Calculated properties

Calculations on a neutral Sc-on-Fe antisite in ScBiFe2O6 (Amm2) (30-atom cell, from the pure elements) with r²SCAN+rVV10 (remark: not the ground state; doubtful: it includes the strain energy of another functional's geometry) yield an energy of formation of -5.2 eV.